Formula; Space group; Functional; Remark; Result
tetragonal Sc2Pt2Au; P4/mbm; r2SCAN; -; "states at the Fermi level per eV per atom of its element (Sc 3d) 0.90; states at the Fermi level per eV per atom of its element (Pt 5d) 0.16; states at the Fermi level per eV per atom of its element (Au 5d) 0.062"
hexagonal LaAuBi; P63/mmc; r²SCAN+rVV10; -; "shear modulus 32.1 GPa; Young's modulus 82.9 GPa; Poisson ratio 0.29; density 10.7 g/cm³; hydrostatic bulk modulus 64.0 GPa; universal anisotropy index 0.46"
cubic Yb2CrH6; Fm-3m; r2SCAN; -; formation energy -0.51 eV per atom
tetragonal SrRh2Ge2; I4/mmm; r2SCAN; -; bulk modulus 90 GPa
rhombohedral LaSc2Cu2Ga2; R-3m; r2SCAN; -; states at the Fermi level 0.34 per eV per atom
Mg2Ir2AgZn5; P4/mbm; r2SCAN; -; "states at the Fermi level per eV per atom of its element (Ir 5d) 0.25; states at the Fermi level per eV per atom of its element (Ag 4d) 0.030; states at the Fermi level per eV per atom of its element (Zn 3d) 0.007"
orthorhombic RbKMnO4; Pnma; HSE06; -; computed least direct gap 1.86 eV
RbSrBr2Cl; Cmcm; HSE06; -; computed band gap 5.84 eV
tetragonal Pd5Cu2Sn; I4/mmm; r2SCAN; elastically unstable; density 10.9 g/cm³
hexagonal BaLaPd4Sn2; P-6m2; r2SCAN; -; "shear modulus 26.2 GPa; Young's modulus 69.4 GPa; Poisson ratio 0.33; density 8.05 g/cm³; hydrostatic bulk modulus 63.1 GPa; universal anisotropy index 0.60"
orthorhombic C2H8CdCl2N4S2; Pmn21; r²SCAN+rVV10; -; "electrons per atom (filled shells, H 1s) 0.5; band centre from the valence band top (filled shells, H 1s) -7.97 eV; electrons per atom (filled shells, S 3p) 4.5; band centre from the valence band top (filled shells, S 3p) -1.59 eV; electrons per atom (filled shells, Cl 3p) 5.7; band centre from the valence band top (filled shells, Cl 3p) -1.86 eV"
orthorhombic Sr2MnSnSe5; Cmc21; r²SCAN+rVV10; -; "shear modulus 18.5 GPa; Young's modulus 47.9 GPa; Poisson ratio 0.30; density 5.17 g/cm³; hydrostatic bulk modulus 37.6 GPa; universal anisotropy index 0.86"